GaAlO3 [R32]
functional: DFT-PBEsol
orientationally averaged effective hole mass (harmonic average): 1.510 m_0

rhombohedral AsI₃ [R3̄], pressurized to 4 GPa
functional: rev-vdW-DF2
orientationally averaged effective hole mass (harmonic average): 0.586 m_0

HfZrSe4 [P21/m]
functional: DFT-PBE
remark: doubtful
orientationally averaged effective hole mass (harmonic average): 0.300 m_0

orthorhombic BiNbO₆Sn₂ [Amm2]
functional: mBJ
remark: doubtful
orientationally averaged effective hole mass (harmonic average): 0.951 m_0

WMoS4 [P-6m2]
functional: DFT (LDA)
orientationally averaged effective hole mass (harmonic average): 0.707 m_0

orthorhombic O₆SnSr₂Ti [Pmm2], pressurized to 7.5 GPa
functional: DFT (LDA)
remark: doubtful
orientationally averaged effective hole mass (harmonic average): 1.038 m_0

GeSiO4 [C2221], +1% uniaxial strain along [001]
functional: DFT-PBE
orientationally averaged effective hole mass (harmonic average): 2.646 m_0

trigonal S [P3₂21]
functional: PBE+D3(BJ)
orientationally averaged effective hole mass (harmonic average): 0.816 m_0